First-principles data

compound & space group & system & method & remark & overall reaction energy per removed atom [eV] \\
\hline
fluorinated (-111) facet of m-ZrO2 carrying 18.0 F per square nanometre & - & reaction Zr* + 4 F* + CH3OH(g) → Zr vacancy + ZrF3(OCH3)(g) + HF(g) at a top Zr atom (originally bonded to 6 F; already out on the surface, 6.4 Å from its lattice site), in a rebuilt form of the surface, 1.33 nm² cell & ωB97M-V//r2SCAN+rVV10 & r2SCAN+rVV10 missed its lab check on which materials etch; the surface has many rebuilt forms, and lower ones may exist; the surface is metastable, as it has a lower form & 2.89 \\
HfF4(-111) surface & - & reaction Hf* + 4 F* + 3 CH4(g) → Hf vacancy + HfF(CH3)3(g) + 3 HF(g) at a top Hf atom (originally bonded to 6 F), 1.78 nm² cell & rev-vdW-DF2//r2SCAN+rVV10 & r2SCAN+rVV10 missed its lab check on which materials etch & 9.40 \\
crystalline CuCl2 & C2/m & etch reaction CuCl2(s) + H(Me2amd)(g) → CuCl(Me2amd)(g) + HCl(g) (Me2amd = N,N'-dimethylacetamidinate) & HSE06-D3(BJ)//r2SCAN+rVV10 & only r2SCAN+rVV10 has a lab check's verdict & 2.06 \\
crystalline PdCl2 & Pnnm & etch reaction PdCl2(s) + DME(g) → PdCl2(DME)(g) (DME = 1,2-dimethoxyethane) & HSE06-D3(BJ)//r2SCAN+rVV10 & only r2SCAN+rVV10 has a lab check's verdict & 1.18 \\
fluorinated (111) surface of cubic bixbyite In2O3, 3.4 F atoms/nm² & - & reaction In* + 3 F* + iPrOH(g) → In vacancy + InF2(OiPr)(g) + HF(g) at a top In atom (originally bonded to 3 O and 3 F), 1.78 nm² cell & r2SCAN+rVV10 & this method missed its lab check on which materials etch & 6.78 \\
crystalline SnF4 & I4/mmm & etch reaction SnF4(s) + 4 HBr(g) → SnBr4(g) + 4 HF(g) & RPBE//r2SCAN+rVV10 & only r2SCAN+rVV10 has a lab check's verdict & -1.77 \\
bare beta-Ga2O3(010) & - & reaction Ga* + 3 HCl(g) + NMe3(g) → Ga vacancy holding 3 H + GaCl3(NMe3)(g) at a top Ga atom (originally bonded to 3 O), 1.37 nm² cell & ωB97M-V//r2SCAN+rVV10 & not checked against measurements; the surface is metastable, as it has a lower form & -5.64 \\
amorphous-phase GaF3 & - & reaction Ga* + 3 F* + 2 NH3(g) → Ga vacancy + GaF3(NH3)2(g) at a top Ga atom (originally bonded to 5 F), 1.39 nm² cell & HSE06-D3(BJ)//r2SCAN+rVV10 & not checked against measurements; one site of one small amorphous model & 0.21 \\
crystalline SrF2 & Fm-3m & etch reaction SrF2(s) + 2 Hacnac(g) → Sr(acnac)2(g) + 2 HF(g) (acnac = 4-iminopent-2-en-2-olate) & HSE06-D3(BJ)//r2SCAN+rVV10 & only r2SCAN+rVV10 has a lab check's verdict & 4.42 \\
β-PbF2(111) surface & - & reaction Pb* + 2 F* + SiCl4(g) → Pb vacancy + PbFCl(g) + SiFCl3(g) at a top Pb atom (originally bonded to 7 F), 1.35 nm² cell & rev-vdW-DF2//r2SCAN+rVV10 & r2SCAN+rVV10 missed its lab check on which materials etch; may include a rearrangement of the surface; the vacancy's form may be peculiar to r2SCAN+rVV10 & 2.47 \\
BaF2(111) surface & - & reaction Ba* + 2 F* + NH3(g) → Ba vacancy + BaF2(NH3)(g) at a top Ba atom (originally bonded to 7 F), 1.48 nm² cell & r2SCAN+rVV10 & not checked against measurements & 5.29 \\
crystalline MgO & Fm-3m & etch reaction MgO(s) + 2 HCl(g) + CH3CN(g) → MgCl2(CH3CN)(g) + H2O(g) & RPBE//r2SCAN+rVV10 & only r2SCAN+rVV10 has a lab check's verdict & -0.29 \\
crystalline CuCl & F-43m & etch reaction CuCl(s) + 2 pyridine(g) → CuCl(py)2(g) (py = pyridine) & rev-vdW-DF2//r2SCAN+rVV10 & only r2SCAN+rVV10 has a lab check's verdict & -0.20 \\
crystalline ZrF4 & C2/c & etch reaction ZrF4(s) + 4 iPrOH(g) → Zr(OiPr)4(g) + 4 HF(g) & HSE06-D3(BJ)//r2SCAN+rVV10 & only r2SCAN+rVV10 has a lab check's verdict & 3.85 \\
crystalline LaCl3 & P63/m & etch reaction LaCl3(s) + 2 N2H4(g) → LaCl3(N2H4)2(g) & ωB97M-V//r2SCAN+rVV10 & only r2SCAN+rVV10 has a lab check's verdict & 1.16 \\
CuBr(110) surface & - & reaction Cu* + Br* + Hacac(g) → Cu vacancy + Cu(acac)(g) + HBr(g) at a top Cu atom (originally bonded to 3 Br), 1.78 nm² cell & r2SCAN+rVV10 & this method missed its lab check on which materials etch; the whole slab distorted, so it may not be the real surface & 3.21 \\